Crystal  Space group  Functional  Electronic DOS in a window of about ±0.2 eV centered on the Fermi energy [states/eV per atom]
Hf3Ge2  P4/mbm, #127  rev-vdW-DF2  0.718